zircon (ZrSiO4), Y–N defect pair (Y_{Zr}–N_{O}), energetically preferred configuration in each charge state by r²SCAN (remark: the supercell may bias an open shell's anisotropy; not checked against measurements) => lowest principal elastic dipole moment at charge 0 (positive sign: defect expands the lattice) 11.9 eV, intermediate principal elastic dipole component, charge 0 (sign convention: positive = expansive) 15.3 eV, highest principal component of the elastic dipole tensor, P_max (charge state 0, positive for expansion of the host) 17.9 eV